An O atom (bonded to 3 Ga; 3.31 Å from the defect) at an O vacancy holding one H (charge +1; as H on metal; the missing O was bonded to 3 Ga; nearest metals Ga at 1.9 Å, Ga at 2.0 Å, Ga at 2.4 Å, Ga at 2.8 Å and Ga at 3.6 Å) in Ga$_{2}$O$_{3}$ in the amorphous state was studied in DFT-r2SCAN (remark: not checked against measurements; a learned potential made the glass; without the cell's charged background, about 0.2 eV higher per unit of positive charge; with the core hole its sign may differ), where its initial-state O 1s binding-energy shift (relative to its element's mean in the defect-free film) equals 1.20 eV and its initial-state O 1s binding-energy shift (relative to the same atom without the defect) equals 0.24 eV.
Within DFT-r2SCAN, antipolar orthorhombic (Pbca) HfO$_{2}$ doped with 12.5 cat.% Gd, charge-compensated by oxygen vacancies on 3.12% of the O sites (epitaxially strained to the (111) plane of the polar phase at 0% biaxial strain, in its own lowest-energy orientation, single Hf$_{28}$Gd$_{4}$O$_{62}$ SQS) (remark: not checked against measurements) is found to have a shortest edge of the pseudocubic cell of 5.067 Å, a middle edge of the pseudocubic cell of 5.139 Å and a longest edge of the pseudocubic cell of 5.247 Å.
vanadium disilicide (P6$_{2}$22, No. 180) (C40 structure, uniaxial tension along [10-10], all other stress components relaxed) was studied in DFT-PBEsol (remark: the same calculation in r2SCAN missed its lab check), where its ideal tensile strength (first peak of the true stress) equals 26.7 GPa.
Substitutional Sn on the Si site complexed with substitutional S on the O site in low quartz (silica) (total magnetic moment 0 μB for q = 0 and 1 μB for q = -1) was studied in HISS (remark: one vibration describes it poorly; such values missed their lab check), where its Huang Rhys factor (charge 0, from the geometry of charge -1) equals 84, its effective phonon energy (charge 0, along the 0/-1 configuration coordinate) equals 20 meV, its Huang Rhys factor (charge -1, from the geometry of charge 0) equals 67, its effective phonon energy (charge -1, along the 0/-1 configuration coordinate) equals 25 meV and its emission width at 0 K (hole capture at charge -1) equals 0.61 eV.
Ce-doped Zn$_{2}$SnO$_{4}$ (P$_{4122}$), 25% Ce_Sn, 3.1×10²¹ cm⁻³ (neutral dopants arranged periodically, fixed undoped r2SCAN cell, without spin-orbit interaction) was studied in HSE06 on r2SCAN geometries (remark: not checked against measurements), where its shift on doping of the lowest level into which the valence band edge splits equals -0.042 eV, its spectral weight of the lowest level into which the valence band edge splits equals 44 %, its shift on doping of the second-lowest level into which the valence band edge splits equals 0.017 eV, its spectral weight of the second-lowest level into which the valence band edge splits equals 11 %, its shift on doping of the third-lowest level into which the valence band edge splits equals 0.058 eV and its spectral weight of the third-lowest level into which the valence band edge splits equals 38 %.
Within PBEsol on r2SCAN geometries, Hf diffusing by the vacancy mechanism in titanium (P6$_{3}$/mmc, No. 194) (substituting for Ti, as a complex with a vacant Ti site) (remark: not checked against measurements; a structure wasn't relaxed in its final electronic state) is found to have a migration barrier (within the (001) plane) of 0.53 eV, a upper bound on the migration barrier (in all three dimensions) of 0.53 eV, a top of the highest hop in which the guest moves (above the lowest guest-vacancy pair) of 0.31 eV and a solute-vacancy binding energy (positive if they attract) of 0.10 eV.
Within DLPNO-CCSD(T)/CBS//B3LYP-D4 plus ωB97M-V/SMD solvation, the solution-phase reaction NH$_{2}$OH + Si(OH)(GeH$_{3}$)$_{3}$ → Si(OH)(GeH$_{3}$)$_{2}$(ONH$_{2}$) + GeH$_{4}$ (solvent: water) (undissociated species, c = 1 mol/L, pure H2O as implicit solvent only) (remark: checked against only a few measurements) is found to have a Gibbs energy of reaction at 25 °C of -72.7 kJ/mol.
Within r2SCAN ΔSCF, an amorphous ternary oxide containing indium and gallium in a mole ratio of 2 to 1 (melt-quench model no. 8, without defects) (remark: such values missed their lab check; a learned potential made the glass) is found to have a change in the mean binding-energy difference O 1s less In 3d (relative to crystalline In2O3) of 0.07 eV and a change in the mean binding-energy difference O 1s less Ga 2p (relative to crystalline β-Ga2O3) of -0.40 eV.
missing O atom near the interface of amorphous La$_{2}$O$_{3}$ with amorphous SiO$_{2}$ (1.2 Å into the amorphous SiO2 from interface 1, total charge +1, reaction: Si-H-Si → Si-Si + H on a nearby anion) was studied in r2SCAN + transition-state theory with a kT/h prefactor (remark: one path at one site in one model; an end point may not be fully relaxed; not checked against measurements), where its log10 of the zero-point-corrected forward rate per second (at 125 °C) equals -11.4 and its log10 of the zero-point-corrected forward rate per second (at 400 °C) equals -1.3.
An O atom (bonded to 1 In and 3 Zn; 3.72 Å from the defect) at interstitial H (charge -1; as H on metal; nearest metals Zn at 1.7 Å, In at 1.9 Å, Zn at 2.9 Å, Zn at 3.4 Å and Ga at 3.5 Å) in In-Ga-Zn oxide (amorphous, 2:1:3 metal atomic ratio) was studied in DFT-r2SCAN (remark: such values missed their lab check; a learned potential made the glass; usually not the lowest form at this charge; includes a lasting rearrangement of the glass), where its quadrupole coupling C_Q of ¹⁷O equals -1.95 MHz and its field-gradient asymmetry η equals 0.77.
Within PW6B95-D3(BJ)//ωB97X-D3(BJ), the homogeneous gas reaction in which VOCl$_{3}$ and SiH(CH$_{3}$)$_{3}$ swap ligands to yield VH(O)Cl$_{2}$ and SiCl(CH$_{3}$)$_{3}$ (remark: not checked against measurements) is found to have a reaction enthalpy at 298 K of 20.4 kJ/mol.
Within r2SCAN on PBEsol geometries, antisite mixing between the sublattices of calcium monosilicide (Cmcm, No. 63) (chemical long-range order 0.75 on a scale from 0 for random to 1 for ordered) (remark: the lattice partly rebuilt itself on relaxing; a cell changed shape, which a film might not allow) is found to have a rough share of the projected density of states at the Fermi level (on Ca) of 61 % and a rough share of the projected density of states at the Fermi level (on Si) of 39 %.